First-principles data

Q: What does r2SCAN give for HfZrO$_{4}$ (P2$_{1}$/c, monoclinic)?
A: The C$_{44}$ is 137 GPa, the C$_{55}$ is 110 GPa, the C$_{66}$ is 177 GPa, the C$_{15}$ is 44.8 GPa, the C$_{25}$ is -18.3 GPa and the C$_{35}$ is 49.7 GPa.